DFT results

formula & space group & system & method & remark & result \\
\hline
hafnium nitride & P63/mmc & - & LAK & - & density of electronic states g(E) within roughly 0.4 eV on either side of the Fermi level 0.243 states/eV per atom \\
Be4CuMg & F-43m & - & PW91 & - & density of electronic states g(E) within roughly 0.4 eV on either side of the Fermi level 0.213 states/eV per atom \\
Ti2CoRuPt2Cu2 & Pmmm & SL with (m, n) = (1, 1) & MS2 & doubtful & density of electronic states g(E) within roughly 0.4 eV on either side of the Fermi level 0.387 states/eV per atom; spin polarization near the Fermi level -31.64 % \\
ZrSnSe2S2 & Cmm2 & SL with (m, n) = (4, 4) & DFT-PBEsol & - & density of electronic states g(E) within roughly 0.4 eV on either side of the Fermi level 0.211 states/eV per atom \\
Li2InAs (lithium indium arsenide) & P4/mmm & - & revPBE & - & density of electronic states g(E) within roughly 0.4 eV on either side of the Fermi level 0.304 states/eV per atom \\
chromium & Im-3m & - & SCAN & - & density of electronic states g(E) within roughly 0.4 eV on either side of the Fermi level 0.637 states/eV per atom; ħω_p (directional average) 7.364 eV; ρ_0λ averaged over transport directions 5.968 10⁻¹⁶ Ω m² \\
W2CrMoN4 (tungsten chromium molybdenum nitride) & P-3m1 & SL with (m, n) = (1, 1) & DFT-PBEsol & doubtful & density of electronic states g(E) within roughly 0.4 eV on either side of the Fermi level 0.482 states/eV per atom \\
VSnSe2S2 & P2/m & 2 + 2 superlattice & DFT-r2SCAN & - & density of electronic states g(E) within roughly 0.4 eV on either side of the Fermi level 0.470 states/eV per atom; spin polarization near the Fermi level 59.00 %; maximum local spin moment 1.316 μB \\
HfZrC2 & P-6m2 & - & DFT-PBE & - & density of electronic states g(E) within roughly 0.4 eV on either side of the Fermi level 0.173 states/eV per atom \\
VNbN2 (vanadium niobium nitride) & P-6m2 & - & AM05 & - & density of electronic states g(E) within roughly 0.4 eV on either side of the Fermi level 0.174 states/eV per atom \\
Na6ZnSn2 & C2/m & - & DFT-PBEsol & - & density of electronic states g(E) within roughly 0.4 eV on either side of the Fermi level 0.176 states/eV per atom \\
Cd4TeSSe2 & Cm & SL with (m, n) = (1, 1) & revPBE & - & density of electronic states g(E) within roughly 0.4 eV on either side of the Fermi level 0.137 states/eV per atom \\
TaNbAsP & Pmm2 & 4 + 4 superlattice & RPBE & - & density of electronic states g(E) within roughly 0.4 eV on either side of the Fermi level 0.269 states/eV per atom \\
YAl2SiGe & P3m1 & SL with (m, n) = (1, 1) & DFT-PBEsol & - & density of electronic states g(E) within roughly 0.4 eV on either side of the Fermi level 0.297 states/eV per atom \\
Zr2Ti2NbWN6 & P3m1 & 1 + 1 superlattice & RPBE & - & density of electronic states g(E) within roughly 0.4 eV on either side of the Fermi level 0.430 states/eV per atom \\
Co6NiPd intermetallic & Pmn21 & SL with (m, n) = (2, 2) & DFT-PBEsol & - & density of electronic states g(E) within roughly 0.4 eV on either side of the Fermi level 0.983 states/eV per atom; spin polarization near the Fermi level -64.51 %; maximum local spin moment 1.723 μB \\